HSE03 run on C6N4 (space group P21/c), at 6 GPa finished: computed lowest direct band-gap energy E_dir = 2.393 eV
r²SCAN+rVV10 run on Nb3Ti2Se7Te3 (space group P3m1, no. 156) finished: formation energy per atom = -0.96 eV per atom
HSE06+D3 run on α-arsenic(III) telluride (space group C2/m, no. 12), -2.4% biaxial (100) strain at constant perpendicular cell length finished: average nearest-neighbor distance = 2.677 Å, minimum first-shell distance around Te = 2.629 Å, maximum distance from Te to its first-shell neighbors = 3.208 Å
MACE-MPA-0 (machine-learned potential) run on Ag2CuPS4 (space group I-42m, no. 121) finished: isotropic shear modulus μ (Hill approximation) = 16.15 GPa, VRH Young's modulus = 44.18 GPa, elastic stiffness constant C11 = 68.93 GPa, elastic stiffness constant C12 = 43.71 GPa, elastic stiffness constant C13 = 49.64 GPa, elastic stiffness constant C33 = 84.35 GPa
v2-sregTM run on Sc2NiGaO6 (space group R3, no. 146), cell parameters taken from Sc2NiAlO6 finished: D(E) averaged from about 0.2 eV below to about 0.2 eV above EF = 0.302 states/eV per atom, spin polarization near the Fermi level = 100 %, maximum local spin moment = 0.871 μ_B
PBEsol run on Nb3Pd4Si4 (space group Immm, no. 71) finished: atomic volume = 15.0 A^3/atom
rVV10 run on C6Al2Cl10N2S4 (space group P-1, no. 2), at p = 3 GPa (remark: doubtful) finished: directionally averaged hole effective mass (harmonic mean) = 4.019 m_0
r2SCAN run on Y2Pt4PbGa (space group P-3m1, no. 164) finished: D(E) averaged from about 0.2 eV below to about 0.2 eV above EF = 0.533 states/eV per atom
rVV10 run on TaWSSe3 (space group P-3m1, no. 164), at p = 8 GPa finished: computed bandgap = 0.00 eV
rev-vdW-DF2 run on Mn2CrSe4 (space group P-42m, no. 111), cell parameters taken from Cu2CrSe4 (remark: doubtful) finished: D(E) averaged from about 0.2 eV below to about 0.2 eV above EF = 0.770 states/eV per atom, spin polarization near the Fermi level = 11.89 %, maximum local spin moment = 2.392 μ_B
PBEsol run on Ir4Sb4TeS3 (space group R3, no. 146) finished: computed bandgap = 0.97 eV
r2SCAN run on D022 TaPd3, +1% biaxial (110) strain at constant perpendicular cell length finished: D(E) averaged from about 0.2 eV below to about 0.2 eV above EF = 0.348 states/eV per atom, mean magnitude of the group velocity on the Fermi surface = 5.481 10⁵ m/s, E_strained − E_unstrained = 4.998 meV/atom, average in-plane normal stress (+ tensile, − compressive) = 5.080 GPa